DFT results

Compound  Case  Theory  Remark  Segregation energy relative to a substitutional site in bulk TiSi2 (negative = favorable segregation) [eV]
Mn_Ti at the coincidence-site interface between C54 TiSi2(001) and 3C-SiC(111) terminated by Si  Ti-site substitution at 0.8 Å from the interface plane, 0.59 nm² of interface per solute atom, supercell of 3:7 surface unit cells, rotated 10.7°, strain on SiC 1.6% and 1%, cell setting with a shortest and c longest  r2SCAN meta-GGA  not checked against measurements; an idealized interface, with no sites tried inside the SiC  -0.15
As in place of Si at the metastable CSL interface of C54-structured TiSi2 (001) and N-terminated wurtzite (B4) AlN (000-1)  Si-site substitution at 2.8 Å from the interface plane, 0.79 nm² of interface per solute atom, supercell of 4:9 surface unit cells, rotated 0.1°, strain on AlN 2.5% and 1.9%, cell setting with a shortest and c longest  r2SCAN meta-GGA  not checked against measurements; an idealized interface, with no sites tried inside the AlN; the clean interface may be only metastable  -0.03
C54 TiSi2 with Zr substituted on Ti sites at the (113) twin boundary  substituting on the most compressed Ti site, one solute atom per 0.72 nm², with a the shortest axis and c the longest  r2SCAN meta-GGA  not checked against measurements  0.00